Computed values

Q: What does RPBE//rev-vdW-DF2 give for Mo(CH2CHCH2)* + O* → Mo* + CH2CH(CH2)O* on Mo(111) (remark: this method puts whole depositions too far uphill)?
A: The reaction energy for separately adsorbed reactants and products is 1.47 eV.

Task: estimate the r2SCAN + a Boltzmann size-effect model result for rutile-type IrO2 (averaged over orientations, single crystal with fully diffuse surfaces) (remark: not checked against measurements; its bulk resistivity comes from a calculation that missed its lab check).
Answer: ρ(295 K) of a square wire, w = h = 5 nm 33.2 micro-ohm cm, ρ(295 K) of a square wire, w = h = 10 nm 21.0 micro-ohm cm, ρ(295 K) of a square wire, w = h = 20 nm 14.8 micro-ohm cm and ρ(295 K) of a square wire, w = h = 50 nm 11.1 micro-ohm cm

Task: estimate the r2SCAN-D4//PBE0-D3(BJ) result for the gas-phase reaction Nb(NH2)5 → Nb(NH2)4 + NH2 (remark: not checked against measurements).
Answer: bond dissociation enthalpy at 298 K 274.0 kJ mol⁻¹

Task: estimate the optB86b-vdW on r2SCAN geometries result for interstitial silicon diffusion in TiB2 (P6/mmm) (remark: not checked against measurements).
Answer: activation energy for migration within the (001) plane 3.03 eV, upper bound on the migration barrier for three-dimensional diffusion 3.31 eV, energy cost of the true interstitial over the most stable form, where it replaces a host atom on its site 2.42 eV and migration barrier for purely interstitial diffusion, without occupying a host lattice site 0.61 eV

Task: estimate the r2SCAN+rVV10 result for the reaction [C4H9S]* + MoO2Br2 → Br* + [C4H9S]MoO2Br at a full inhibitor layer of butanethiol (bound by BuSH → C4H9S* + ½ H2; 5.6 per nm²) on clean TiN(100) surface (1.78 nm² cell) (remark: not checked against measurements; from a constrained structure, not a true saddle; the reference layer relaxed to a lower form; the top may be a constrained point on the way into the layer).
Answer: apparent activation energy relative to the separated reactants 1.49 eV

Task: estimate the r2SCAN+rVV10 result for Si(nPr)Cl3 adsorbed on 4H-SiC(0001), with one OH on each top Si atom (coverage 1.02 per nm², intact) (remark: not checked against measurements; an idealized termination).
Answer: adsorption energy E_ads (negative = exothermic) -0.55 eV

Q: What does RPBE//rev-vdW-DF2 give for the reaction RuO(EtCp)* → Ru(EtCp)* + O* on Ru(10-11) (remark: this method puts whole depositions too far uphill)?
A: The reaction energy for separately adsorbed reactants and products is -0.54 eV.

Task: estimate the r2SCAN with HSE06 band edges result for P(O) in t-HfO2 (in the growth that favours it most, with chemical potentials relative to the elements of -0.16 eV for P and -4.28 eV for O) (remark: not checked against measurements).
Answer: E_form at the VBM (q = +5) -13.54 eV, E_form at the VBM (q = +2) -2.39 eV, E_form at the VBM (q = +1) 0.35 eV, E_form at the VBM (q = 0) 4.65 eV and E_form at the VBM (q = -1) 7.47 eV